Computed values

Formula & System & Method & new H-P bond length in the product [Å] \\
\hline
otherwise clean mixed-dimer InP(001)-(2×4) surface & reaction C2H5* → H* + C2H4(g) (β-hydride elimination; the group's β H atom goes to a surface P atom that is bonded to its site) at the two atoms of one dimer (In-C2H5 and bare P), 2.77 nm² cell & r2SCAN+rVV10 & 1.42 \\